Ag₃PSe₄ [Pmn2₁], Au dopant on a P site, 1-in-4 replacement by optPBE-vdW (remark: doubtful: it includes the strain energy of another functional's geometry) -> substitution energy 1.56 eV
BeTe [P42/mnm] by DD-RSH-CAM+SOC -> calculated widest gap near the Fermi level 2.599 eV, calculated gap between filled and empty levels 2.599 eV [experimental value: BeTe (F-43m): band gap 2.8 eV (indirect)]